Calculated properties

HSE06 run on Ir, slab cut parallel to the (0001) plane, thickness: approx. 13 Å finished: computed band gap = 0.00 eV
optB86b-vdW run on alpha-OsP4 (space group P21/c), Ru substituting for Os, 1 in 6 (remark: doubtful: it includes the strain energy of another functional's geometry) finished: substitution energy E_sub = -0.35 eV
r2SCAN+SOC run on Ba3Ag2Sn2 (space group C2/m), (010) surface, 12.4 Å film finished: E_vac − E_F = 2.66 eV
optPBE-vdW run on Hf3Zr2SSe9 (space group P3m1), Cl substituting for Se (site 1 of 9), 1 in 36 (remark: doubtful) finished: net magnetic moment of the simulation cell (spin only) = 0.300 Bohr magnetons, maximum site-projected spin moment = 0.052 Bohr magnetons
PET-OMAD-S (machine-learned potential) run on Au2HgGeS4 (space group Pmn2_1, #31) finished: volume per atom = 22.2 A^3/atom
HSE06 run on YTaO4 (space group Pmn21), (100) surface, 3.5 Å film finished: average nearest-neighbor distance = 1.915 Å, slab thickness between the outermost nuclei = 2.941 Å, shortest interatomic contact = 1.815 Å
MACE-MPA-0 (machine-learned potential) run on CoPt (space group P4/nmm), (001) surface, 7.2 Å film finished: surface energy σ = 1.45 J/m^2
r2SCAN+rVV10 run on Sr2Ni2Sn2N (010) surface (space group C2/m, #12), 4.2 Å thin film finished: surface energy σ = 1.14 J/m^2
r2SCAN run on HgSe (space group Pmmn), (100) surface, 6.5 Å film finished: computed band gap = 0.96 eV; vs experiment: bulk HgSe (F-43m): band gap = 0.0 eV (zero-gap material)
PBEsol run on Ba2ZrTaO6 (space group Fm-3m, #225) finished: electronic DOS in a window of about ±0.4 eV centered on the Fermi energy = 0.192 states/eV per atom, G_H = 93.44 GPa, VRH-averaged elastic modulus E = 238.6 GPa, energy of mixing ΔE_mix (reference states: BaTaO3 and BaZrO3, both in space group Pm-3m) = -5.812 meV atom⁻¹, Poisson's ratio (Hill) = 0.277, longitudinal sound velocity v_l (polycrystalline) = 6.314 km/s
r2SCAN run on YPdZnGe2 (space group I-4m2, #119), germanium-site silicon, site fraction 1/10 finished: electronic DOS in a window of about ±0.4 eV centered on the Fermi energy = 0.206 states/eV per atom
r2SCAN+rVV10 run on Fe3B7O13Cl (space group R3c), neutral B vacancy (site 2 of 3), 48-atom cell, from the pure elements finished: ΔE_f = 6.04 eV
r2SCAN run on NiCu2Al2, (0001) film, about 10 Å thick (on the ordered crystal's own axes) finished: E_vac − E_F = 4.22 eV
r2SCAN run on W6PCl17 (space group Imm2, #44), neutral tungsten vacancy (8-fold site), 24-atom cell, chemical potentials of the pure elements (remark: doubtful: it includes the strain energy of another functional's geometry) finished: ΔE_f = 2.50 eV
SevenNet-l3i5 (machine-learned potential) run on HfNiGe (space group F-43m) finished: volume per atom = 17.0 A^3/atom
HISS run on IrB, slab cut parallel to the (11-20) plane, thickness: approx. 14 Å finished: E_vac − E_F = 5.50 eV
r2SCAN run on TaNbCo (110) surface (space group Fmmm, #69), 6.4 Å thin film finished: surface energy σ = 2.89 J/m^2
PBEsol run on CaAg2Ga2 (space group I4/mmm), Cd substituting for Ga, 1 in 18 finished: electronic DOS in a window of about ±0.4 eV centered on the Fermi energy = 0.481 states/eV per atom
r2SCAN run on Al2SiS (space group I-42d, #122), aluminum-site zinc, site fraction 1/32 finished: lattice parameter a = 5.550 Å, unit-cell edge length c = 11.24 Å, average bond length at the dopant site (4 nearest neighbors) = 2.425 Å, ΔV/V (per-atom volumes) = -0.106 %
EV93 run on LiVF6 (010) surface (space group C2/m, #12), 10.8 Å thin film finished: computed band gap = 2.83 eV
SOGGA11 run on Sc2NbPt9 (space group P4/mmm, #123), platinum-site nickel (site 2 of 4), site fraction 1/18 finished: electronic DOS in a window of about ±0.4 eV centered on the Fermi energy = 0.445 states/eV per atom
r2SCAN run on Cu2HgSnSeTe3 (space group Cm, #8), selenium-site bromine, site fraction 1/4 finished: electronic DOS in a window of about ±0.4 eV centered on the Fermi energy = 0.155 states/eV per atom
PBEsol run on Ir2Si (001) surface (space group Pnma, #62), 3.8 Å thin film finished: surface energy σ = 2.52 J/m^2
HISS run on Mn3FeSn2F12 (space group C2, #5) finished: maximum site-projected spin moment = 4.463 Bohr magnetons
r2SCAN run on Y6AsSe5 (space group C2/m), (010) surface, 12.1 Å film finished: computed band gap = 0.00 eV
LDA run on triclinic CaGe2O5 finished: formation enthalpy = -2.50 eV per atom
HSEsol run on Au3Cu (10-10) surface (space group R-3m, #166), 8.2 Å thin film (remark: doubtful: it includes the strain energy of another functional's geometry) finished: surface energy σ = 1.25 J/m^2
r2SCAN+D3(BJ)-ATM run on chalcopyrite AgGaS2 (space group I-42d), Nb substituting for Ga, 1 in 8 finished: net magnetic moment of the simulation cell (spin only) = 2 Bohr magnetons, maximum site-projected spin moment = 1.196 Bohr magnetons
PBEsol run on rhombohedral LaAlO3 (space group R-3c, #167), aluminum-site tungsten, site fraction 1/8 finished: substitution energy E_sub = 5.97 eV
PBEsol run on MnPd10 (001) surface (space group C2/m, #12), 11.8 Å thin film finished: electronic DOS in a window of about ±0.2 eV centered on the Fermi energy = 1.696 states/eV per atom, spin polarisation of the electronic states near the Fermi level = 8.59 %, maximum site-projected spin moment = 3.810 Bohr magnetons
r2SCAN+rVV10 run on RbNbCl6 (space group R-3m), (11-20) surface, 19.2 Å film finished: surface energy σ = 0.12 J/m^2
rev-vdW-DF2 run on Mg2IrAl3 (space group R-3m, #166) finished: electronic DOS in a window of about ±0.4 eV centered on the Fermi energy = 0.346 states/eV per atom